Computed values

## BiVO(PO4) [P-1]
r2SCAN+U and HSE06 results
strongest infrared line: 976 cm-1
strongest infrared line's intensity: 1438 km/mol
total infrared intensity: 6377 km/mol
highest polar longitudinal frequency: 1123 cm-1